Calculated properties

compound & symmetry & system & theory & calculated band gap E$_{g}$ [eV] \\
\hline
tetragonal YScIn$_{2}$N$_{4}$ & I-4m2, no. 119 & +4.5% biaxial strain in the (001) plane & B1WC & 2.21 \\
triclinic Ba$_{2}$Se$_{2}$S & P-1, no. 2 & - & DD-RSH-CAM & 2.54 \\